Computed values

According to HSE, Se_As substitutional defect at the interface between Pd(001) and GaAs(001) (1.56×10¹⁴ atoms/cm²) (remark: a coarse k-mesh; a lone dopant may differ; an idealized interface; the same calculation in r2SCAN failed its lab check on Si and Ge) has a change in n-type Schottky barrier height (doped − undoped) of -0.22 eV.
At the r²SCAN with HSE06 band edges level, CoSi2 on GaP(001) (remark: this method failed a lab check: a barrier's change between two contacts on one III–V crystal; this method failed a lab check: a barrier's change between two nitrides or other such compounds on Si or Ge) shows a barrier height ΦBn of 1.32 eV and a barrier height ΦBp of 0.92 eV.
According to r²SCAN+rVV10, the TaSe2/ML GaS junction has a work of separation without relaxation of 0.251 J/m², a height of the monolayer above the substrate surface of 3.398 Å, a WF of the contact of 5.612 eV and a change in vacuum level upon adsorption of the 2D material of -0.179 eV.
At the r²SCAN+rVV10 with HSE06 band edges level, a CdGeAs2(110)/CdSiAs2(110) stack (remark: not checked against measurements) shows a valence band step from the substrate to the film of 0.27 eV and a conduction band step from the substrate to the film of -0.73 eV.
According to r²SCAN+rVV10 with HSE06 band edges, P63/mcm Sc5Ge3(0001) on R-3m Bi2Se3(0001) (remark: this method failed a lab check: a barrier's change between two metals on one substrate) has a barrier height ΦBp of 0.77 eV.
According to r²SCAN+rVV10, Pd(001) deposited on WO3(−101) (monoclinic tungsten trioxide type) (remark: this method failed a lab check: a work of adhesion's change between two substrates) has a work of interfacial separation per unit area of 0.65 J/m², a work of adhesion (capped at twice the metal surface energy) of 0.65 J/m² and an equilibrium contact angle of 134 deg.
According to r²SCAN+rVV10 with HSE06 band edges, a Ca4As2O(101)/Ag2BaS2(10-11) stack has a valence band step from the substrate to the film of 1.47 eV and a conduction band step from the substrate to the film of 1.34 eV.
At the r²SCAN level, the interface between crystalline IrV and a-ZrO2, with 7 O/nm² at the interface (remark: a learned potential made the glass; this method failed its lab check) shows an effective work function of 4.946 eV.
According to r²SCAN+rVV10, Nb5N6(10-10) on SrMoO4(001) has a shortest interatomic distance across the interface of 1.95 Å and a dipole potential step across the interface of -0.25 eV.
According to r²SCAN+rVV10, HfSiO4(100) on TiAl(001) (remark: an idealized interface; this method failed its lab check) has an inverse interface capacitance (electronic response only) of -2.2 m²/F and an EOT increase with ions held fixed of -0.8 Å.
According to r²SCAN, titanium containing dissolved germanium at 850 kelvin has a free energy change per solute atom on segregation from the bulk to grain boundaries of -0.304 eV, a ΔE_seg (deepest site) of -0.241 eV and a volume change per dissolved impurity atom of -4.934 Å^3.
According to r²SCAN+rVV10 with dielectric-dependent hybrid r²SCAN band edges, a cubic ZnS(110)/AlP(110) stack (remark: this method missed its lab check) has a conduction band step from the substrate to the film of 0.59 eV.